First-principles data

HISS run on Al8LaSc3 (space group Cm, no. 8), titanium on the scandium site (next to 12 Al, 3 La and 1 Sc), 1 out of 9 finished: N(E) within ~0.4 eV of EF = 0.411 states/eV per atom
HSE06 run on Au4Mg2ScSr (space group R-3m, no. 166), neutral antisite scandium on the gold sublattice (4-fold site), periodic cell with 32 atoms finished: N(E) within ~0.4 eV of EF = 0.435 states/eV per atom